{"formula": "LaY3S6", "sg": "P21/m", "xc": "HSE", "unit cell dimension a [angstrom]": 11.07, "lattice constant b [angstrom]": 4.010, "cell parameter along the c axis [angstrom]": 11.34, "calculated density [g/cm3]": 4.164, "mean nearest-neighbour (NN) spacing [angstrom]": 2.739, "lattice angle β of the conventional cell [°]": 108.6}